Sb_4 on TiN(111):F, with F in all sites of the next N layer, lowest-energy 3D or upright configuration
functional: r²SCAN+rVV10
remark: an idealized termination
shortest intracluster Sb–Sb distance: 2.82 Å
minimum distance to surface F atoms: 3.63 Å
overall charge state of the cluster from Bader charge analysis: 0.08 e
net spin magnetisation of the cluster by Hirshfeld partitioning: 0.0 μB
E_adh, frozen free-cluster reference (positive = bound): 0.48 eV